Calculated properties

According to HSE06 hybrid DFT, Sr2La2CoFeO8 in Amm2 has a computed energy band gap of 3.8 eV.